Simulation summary

At the DFT (PBEsol) level, a random distribution of I on the Ir sublattice of Ir (iridium) (space group Fm-3m) (5.8 defects per 100 lattice sites) shows a shortest I–I distance of 3.09 Å, a closest I···Ir contact of 2.60 Å and a shortest Ir–Ir distance of 2.62 Å.